compound & space group & case & functional & energy relative to the unstrained cell [meV/atom] & uniaxial stress, positive in tension [GPa] \\
\hline
Ga$_{3}$InP$_{3}$Sb & Pmm2 & +2.4% uniaxial strain along [100] & PET-OMat-S (machine-learned potential) & 2.703 & 1.472 \\